Calculated properties

O adsorbed on an Al/Mo/Al(111) sandwich structure strained by +2% by the mean of r²SCAN and BEEF-vdW → oxygen adsorption energy (θ = 1/4 ML) -4.24 eV, oxygen adsorption energy for the coverage step from 1/4 to 1/2 ML -4.55 eV, ΔΦ at 1/4 ML -0.07 eV, vertical vibrational frequency of oxygen at a coverage of 1/4 monolayer 366 cm⁻¹, ΔE for exchanging the top two layers in the presence of oxygen 0.99 eV/atom
a (20-23) grain boundary in Ru with O in hole 1 and O in hole 3 and O for its tight atom by PET-MAD (a learned potential) → E_seg per defect -1.23 eV, E_GB -0.44 J/m², grain boundary excess volume 0.944 angstrom
Sb for Si in plane 4 (site 1, with 4 Si as neighbours) at a contact of amorphous Ti0.50Si0.50 on Si, sample 11 by r²SCAN (VASP, relaxed, k points: 4, spin orbit: False) → E_seg relative to the bulk 0.12 eV, change in electron barrier height (ΔΦ_B,n) -0.425 eV, change in volume relative to the undoped structure 8.29 Å³
S-on-Si substitution with 7 Ti and 2 Si neighbours in the film of the a-Ti0.50Si0.50-on-Si contact (site 3, sample 5) by PET-MAD (a learned potential, unrelaxed) → E_seg relative to the bulk -1.41 eV
H3C-SiH3 bond activation by insertion of InI by MP2 (PySCF) → energy of the insertion transition state relative to the free reactants 239.84 kJ/mol, overall reaction energy 62.24 kJ/mol, ΔE_ST of the inserting species 302.70 kJ/mol
Σ17(530) Cu GB with C_i at site 2 and O_Cu at the tight site by r2SCAN → E_seg per defect -0.96 eV, E_GB 0.115 J/m², grain boundary excess volume 0.563 angstrom, RA product 0.7139 fΩ m²
a Σ19(116) grain boundary in Cu with its roomy atom taken out by PET-MAD (a learned potential) → E_seg per defect -0.0792 eV, E_GB 1.24 J/m², grain boundary excess volume 0.519 angstrom
substitutional Se on Si site 1, coordinated by 2 Ti and 4 Si, on the film side of the interface between Si and amorphous Ti0.50Si0.50 (wide sample 2) by PET-MAD (a learned potential, unrelaxed) → E_seg relative to the bulk -0.646 eV